1. 4H-silicon carbide, (P$_\text{Si}$ + C$_\text{i}$) complex, 4H polytype, charge 0, spin 1/2, on the hexagonal site of Si, about Cs symmetry, nucleus: C with 1 P at 1.80 Å and 3 Si at 1.88 to 1.93 Å, 2.84 Å from the atom with the most spin, mean of 2 alike: DD-PBE0 on HSE06 geometries isotropic ¹³C hyperfine coupling a 32.3 MHz, axial ¹³C hyperfine coupling b (A∥ = a + 2b) 2.92 MHz, net spin on the atom (in its Voronoi cell) 0.030 electrons
2. diamond (carbon), (Vac$_\text{C}$ + H$_\text{i}$) complex, charge -1, spin 1, about C3v symmetry, nucleus: C with 4 C at 1.53 to 1.54 Å, 2.43 Å from the atom with the most spin, mean of 3 alike: HSE06 isotropic ¹³C hyperfine coupling a 13.1 MHz, axial ¹³C hyperfine coupling b (A∥ = a + 2b) 1.82 MHz, net spin on the atom (in its Voronoi cell) 0.027 electrons, net s spin on the atom (in its PAW sphere) 0.004 electrons, net p spin on the atom (in its PAW sphere) 0.017 electrons